PET-OMAD-S (machine-learned potential) predicts that Ru2GeSi (space group P21) has a modulus of rigidity (Hill average) of 84.30 GPa, an isotropic Young's modulus in the Voigt–Reuss–Hill (VRH) scheme of 219.4 GPa, a Hill-averaged Poisson ratio of 0.302, a longitudinal wave speed cL in a polycrystal of 5.637 km/s, a transverse acoustic velocity vT in polycrystalline form of 3.004 km/s and a θD from elastic constants of 420.1 K.
PW91 gives a neutral Cd vacancy (V_Cd) (site 5 of 6) in Cd3 S2 Se1 (space group Cm) (36-atom cell, μi = μi(pure element)) (remark: doubtful: it includes the strain energy of another functional's geometry) a ΔEf of 3.39 eV.